Formula  Case  Method  Remark  Result
α-cristobalite SiO2(101) slab bearing 4.9 single silanols (≡Si-OH) per square nanometer of surface  band of the C-H stretch of CH bonded to two C and Ir (mixed with the antisymmetric C-H stretch of CH2 bonded to two C; 5 modes per cell) at the reacting site after the step O-H* + Ir(EtCp)(cod) → O-Ir(cod)* + EtCpH (cod = 1,5-cyclooctadiene), A_cell = 1.6 nm²  rev-vdW-DF2  the product may have lower forms  ⟨d⟩ of the stretching bonds 1.101 angstrom
clean Si(001)-2×1  band of the symmetric Si-C stretch of C bonded to four Si (mixed with the motion of the slab's own bonds; skeletal bend at C bonded to four Si; one mode per cell) at the reacting site after the step SiH2Cl2(g) → SiHCl2* + H* (at the two atoms of one dimer (bare Si and bare C)), 2.4 nm² cell  rev-vdW-DF2  the product may have lower forms  ⟨d⟩ of the stretching bonds 1.972 angstrom
β-Si3N4(0001) with 6.0 NH2 and 6.0 NH per nm²  band of the free N-H stretch of hydrogen-bonded NH2 bonded to Si (the lower in wavenumber of 2 such; one mode per cell) at the reacting site before the step N-H* + N-Hf(NH2)3* → (N)2Hf(NH2)2* + NH3 (earlier: HfCl4 binds at N-H and loses Cl as HCl, then NH3 replaces the grafted group's Cl with NH2, releasing HCl (three times)), 1.5 nm² cell  r2SCAN+rVV10  -  ⟨d⟩ of the stretching bonds 1.015 angstrom; Cartesian IFC between the bonded atoms in the bond direction 40.7 eV/Å²
Mo(110) (clean)  band of the antisymmetric C-H stretch of CH3 bonded to Mo and Si (2 modes per cell) at the reacting site after the step SiHMe3 → SiMe3* + H*, A_cell = 1.1 nm²  rev-vdW-DF2  the product may have lower forms  ⟨d⟩ of the stretching bonds 1.103 angstrom
amorphous InGaZnO4 with 6.9 OH/nm²  band of the In-O stretch of O bonded to Al, Ga and In (mixed with the bend of OH bonded to Al and In; one mode per cell) at the reacting site before the step O-H* + O-AlMe2* → (O)2AlMe* + CH4 (earlier: AlMe3 monomer binds at O-H and loses Me as CH4), A_cell = 1.2 nm²  PBEsol  one small patch, and a learned potential made the glass  ⟨d⟩ of the stretching bonds 2.125 angstrom
Al(111) (clean)  band of the Al-N stretch of N bonded to Al and two C (mixed with the symmetric N-C stretch of CH3 bonded to N; one mode per cell) at the reacting site after the step SiMe3(NMe2) → SiMe3* + NMe2*, A_cell = 1.1 nm²  PBEsol  the product may have lower forms  ⟨d⟩ of the stretching bonds 1.853 angstrom
Ir(111) (clean)  band of the Hf-Cl stretch of Cl bonded to Hf and Ir (one mode per cell) at the reacting site after the step HfCl4 → HfCl3* + Cl*, A_cell = 1.0 nm²  r2SCAN+rVV10  the product may have lower forms  ⟨d⟩ of the stretching bonds 2.408 angstrom; Cartesian IFC between the bonded atoms in the bond direction 9.6 eV/Å²
bare Ru(0001)  band of the C-H stretch of CH3 bonded to C (the lower in wavenumber of 2 such; 2 modes per cell) at the reacting site after the step SiH3(NiPr2) → SiH3* + NiPr2*, 1.0 nm² cell  PBEsol  the product may have lower forms  ⟨d⟩ of the stretching bonds 1.121 angstrom